Calculated properties

CoSi2 [Fm-3m, No. 225], gallium-for-silicon substitution (Ga_Si) by DFT-r2SCAN (remark: not checked against measurements) → relative formation energy of Ga (most stable site = 0) under extreme Co-rich conditions, at which a native defect forms at no energy cost 0.00 eV, relative formation energy of Ga (most stable site = 0) under extreme Si-rich conditions, at which a native defect forms at no energy cost 0.38 eV, formation energy relative to the most stable Ga site, at the midpoint of the chemical potential range 0.00 eV
RuAl [Pm-3m, No. 221], gallium-for-ruthenium substitution (Ga_Ru) by RPBE (remark: not checked against measurements) → relative formation energy of Ga (most stable site = 0) under extreme Ru-rich conditions, at which a native defect forms at no energy cost 1.68 eV, relative formation energy of Ga (most stable site = 0) under extreme Al-rich conditions, at which a native defect forms at no energy cost 0.00 eV, formation energy relative to the most stable Ga site, at the midpoint of the chemical potential range 0.64 eV